Simulation summary

| formula | space group | system | theory | minimum Au–Te interatomic distance in charge state +3 [Å] | minimum Au–Te interatomic distance in charge state +1 [Å] | minimum Au–Bi interatomic distance in charge state -1 [Å] |
|---|---|---|---|---|---|---|
| rhombohedral Bi2Te3 | R-3m | interstitial Au | HSE06 hybrid DFT | 2.59 | 2.61 | 2.69 |